Computed values

threefold-coordinated O adjacent to Sn and La in polar HfO₂ at Δμ(O) = −2 eV
functional: HSE
remark: Fermi level 2 eV below the conduction edge
E_form: 0.454 eV